Simulation summary

## substitutional Cu at a Si site of the coincidence interface joining Si-terminated CoSi2(111) to body-centred cubic Ta(110), solute coverage 1 atom per 1.22 nm², 5:8 coincidence cell, 24.7° rotation, Ta strained 0.5% and -1.5%
GGA-PBEsol results
remark: not checked against measurements; an idealized interface, with no sites tried inside the Ta
segregation energy from a substitutional site in bulk CoSi2 (negative if bound) (most stable site): -0.78 eV